{"compound": "Mg2Zn2S3Te", "space_group": "Amm2", "method": "r2SCAN+D3(BJ)", "mean electron effective mass [m_e]": 0.23}
{"compound": "RbTaSICl3", "space_group": "P1, triclinic", "method": "PBEsol", "density [g/cm³]": 4.073, "mean distance to the nearest neighbour [Å]": 2.500, "lattice constant a [Å]": 5.041, "lattice constant b [Å]": 6.877, "lattice constant c [Å]": 7.299, "mean distance from Cl to its nearest neighbour [Å]": 2.366}
{"compound": "TiPtAl", "space_group": "P63/mmc, hexagonal", "system": "+2.4% strain along [11-20], no Poisson relaxation", "method": "rev-vdW-DF2", "calculated band gap [eV]": 0.00}
{"compound": "La2ScInN", "space_group": "P4/mmm, tetragonal", "method": "HISS", "volume [Å³/atom]": 24.4}
{"compound": "HfTi2InB", "space_group": "P4/mmm", "method": "HISS", "volume [Å³/atom]": 16.9}
{"compound": "ordered Mg0.5Hg0.25Zn0.25S", "space_group": "R3m, rhombohedral", "method": "PET-MAD-S 1.6 (machine-learned potential)", "bulk modulus [GPa]": 60}
{"compound": "GaBr2I", "space_group": "C2/m, monoclinic", "system": "external pressure of 1 GPa", "method": "r2SCAN+D3(BJ)", "remark": "without LO-TO splitting", "highest zone-center phonon frequency [cm-1]": 316}
{"compound": "FrK2I2Cl", "space_group": "Cm, monoclinic", "method": "r2SCAN", "highest zone-centre vibration of the computed cell [cm⁻¹]": 144.2}
{"compound": "Li3ReO4", "space_group": "I-42m", "system": "at 5 GPa", "method": "SevenNet-l3i5 (machine-learned potential)", "remark": "doubtful: it relaxed to a cell whose proportions differ from the given one's by over 8%", "volume [Å³/atom]": 10.7}
{"compound": "ordered Sn0.875Si0.125", "space_group": "R3m, rhombohedral", "method": "mBEEF", "remark": "doubtful: it includes the strain energy of another functional's geometry", "formation energy [eV/atom]": 0.08}
{"compound": "MgCdZnO3", "space_group": "P-3m1, trigonal", "method": "r2SCAN+rVV10", "formation energy [eV/atom]": -1.93}
{"compound": "SrNiSi", "space_group": "P4/nmm, tetragonal", "method": "HSE06", "bulk modulus [GPa]": 30}
{"compound": "ZrInZn2", "space_group": "P4/mmm, tetragonal", "method": "PBEsol", "elastic constant C33 [GPa]": 162.0, "elastic constant C44 [GPa]": 71.72, "Drude plasma energy (mean over directions) [eV]": 4.649, "Drude plasma energy (in the basal plane) [eV]": 4.516, "Drude plasma energy (along c) [eV]": 4.903, "resistivity times mean free path, ρλ (mean over directions) [10⁻¹⁶ Ω m²]": 16.35}
{"compound": "Al5N2P2Sb", "space_group": "R3m, rhombohedral", "method": "r2SCAN+SOC", "remark": "doubtful", "density of states within about 0.2 eV of the Fermi level [states/eV per atom]": 0.177}
{"compound": "Cs2NaGaCl6", "space_group": "Fm-3m, cubic", "method": "r2SCAN", "mean lattice thermal conductivity at 300 K [W/(m K)]": 0.780, "mean lattice thermal conductivity at 300 K with a single isotope of each element [W/(m K)]": 0.782}
{"compound": "Pd5Al7", "space_group": "I4mm, tetragonal", "method": "SevenNet-l3i5 (machine-learned potential)", "formation energy [eV/atom]": -0.67}
{"compound": "TiSe3", "space_group": "Cmcm, orthorhombic", "method": "r2SCAN+D3(BJ)", "density of states within about 0.2 eV of the Fermi level [states/eV per atom]": 0.067}
{"compound": "ordered Si0.5Ge0.5", "space_group": "Iba2, orthorhombic", "method": "LDA", "density of states within about 0.2 eV of the Fermi level [states/eV per atom]": 0.164}
{"compound": "V2CuGa", "space_group": "P4/mmm", "method": "HISS", "density of states within about 0.2 eV of the Fermi level [states/eV per atom]": 0.571, "mean Fermi velocity [10⁵ m/s]": 4.608, "shear modulus (Hill average) [GPa]": 63.98, "Young's modulus (Hill average) [GPa]": 171.7, "elastic constant C11 [GPa]": 201.6, "elastic constant C12 [GPa]": 172.9}
{"compound": "GeSi2C3", "space_group": "Cm, monoclinic", "system": "biaxial ε∥ = +1%, (001) plane", "method": "PBEsol", "longest distance from Si to its first shell of neighbours [Å]": 1.946, "strain normal to the (001) plane [%]": -0.458}
{"compound": "BaSrPdMg", "space_group": "R3m, rhombohedral", "method": "r2SCAN", "formation energy [eV/atom]": -0.35}
{"compound": "NbCr2C2N", "space_group": "Amm2, orthorhombic", "method": "rMS-RPBEl", "volume [Å³/atom]": 9.2}
{"compound": "Sc6Sn2O", "space_group": "Fm-3m", "method": "PET-OMAD-S (machine-learned potential)", "volume [Å³/atom]": 19.2}
{"compound": "GaAlBAs3", "space_group": "P3m1", "system": "+1.5% biaxial strain in the (0001) plane", "method": "SOGGA11", "energy relative to the unstrained cell [meV/atom]": 4.529, "mean in-plane stress, positive in tension [GPa]": 2.444}